DFT results

Formula	Space group	Theory	Mean energy for a set of vacant lattice sites [eV]
Ti8AlSi3	P422, No. 89	r2SCAN	2.09